formula & symmetry & case & theory & electron effective mass m* [m_e] \\
\hline
AmCl$_2$ & P2$_1$/c & - & PBEsol & 0.36 \\
LiLa$_2$AgO$_2$Se$_2$ & P$\bar{4}$m2 & - & r2SCAN+D4 & 0.33 \\
Pb$_2$HfZrO$_6$ & Fm$\bar{3}$m & cell parameters taken from Pb$_2$HfTiO$_6$ & HISS & 0.28 \\
C$_2$HgN$_2$Se$_2$ & P2$_1$/c & - & r2SCAN+D3(BJ)-ATM & 1.08 \\
SrGe$_2$I$_6$ & C2/m & biaxial ε$_∥$ = +1%, (001) plane & r2SCAN+rVV10 & 0.49 \\
PbZrO$_3$ & Amm2 & -0.75% [001] uniaxial strain & r2SCAN & 0.35 \\
CS$_2$ & Pbcn & at 6 GPa & rVV10 & 0.76 \\
CuFeBr$_2$I$_2$ & P1 & +2% biaxial strain in (010), no Poisson relaxation & PBEsol & 3.24 \\